Calculated properties

1. β-gallium oxide, interstitial P atom (P_{i}), net charge +5 e: PBEsol (remark: rough, as a distortion around the defect is nearly unstable) P–O stretching force constant for the nearest O atom 30.5 eV/Å², radial force constant k_r between P and each of the 2nd to 4th closest neighbouring O atoms 26.2 eV/Å²